Computed values

We ran DFT (r2SCAN) on TiGe in Cmcm (elements: metals) and found that its energy of the cheapest swap of two unlike atoms is 4.39 eV.
When NiPtO3 in R-3 is calculated with r2SCAN+U, the volume is 10.6 Å³ per atom.
When SrY3Si4 in Pmmn is calculated with r2SCAN+rVV10, the density is 4.24 g/cm³, the cohesive energy is 5.09 eV/atom and the states at Fermi level is 0.448 per eV per atom.
We ran r2SCAN+rVV10 on Ag2HgSnSe4 in Pmn21 and found that its net magnetic moment is 0.00 μB per atom.
When Ba11As4Se5 in P1 is calculated with DFT (r2SCAN), the net magnetic moment is 0.00 μB per atom.
When Ge7Se12F4 in P-4 is calculated with r2SCAN+rVV10, the density is 4.52 g/cm³, the energy above competing phases is 18 meV/atom and the cohesive energy is 3.58 eV/atom.
We ran r2SCAN+rVV10 on WMoTe4 in Pmn21 and found that its density is 8.35 g/cm³, its energy above competing phases is 7 meV/atom, its cohesive energy is 4.27 eV/atom and its states at Fermi level is 0.17 per eV per atom.
We ran r2SCAN+D4 on GaSCl in P3m1 and found that its computed band gap is 3.12 eV.
When the (0001) surface of CuBe3 in R3m is calculated with DFT (r2SCAN) (remark: on the first side of (0001), next to Be), the barrier to splitting adsorbed H2O in r2SCAN is 0.41 eV, the transition-state energy for splitting H2O in r2SCAN is -0.25 eV and the energy of H2O's fragments side by side in r2SCAN is -2.93 eV.
We ran r2SCAN+U on FeCrO(PO4) in C2/c and found that its formation energy is -2.27 eV per atom.
When Bi2Sc3SbO12 in P-1 is calculated with G₀W₀@r2SCAN, the computed band gap by G0W0 is 2.84 eV.
When Cu2Ni2Mo3O12 in C2/c (element: Cu, temperature: 600, vacancies: 0) is calculated with PET-OMat corrected by r2SCAN+U, by classical dynamics (remark: an upper limit), the log tracer diffusion coefficient of Cu (or its upper limit) at 600 K in the perfect crystal is -8.28 log₁₀ of cm²/s and the log10 of Cu's ionic conductivity (or its upper limit) at 600 K in the perfect crystal, in dynamics under a potential corrected by DFT is -3.74 S/cm.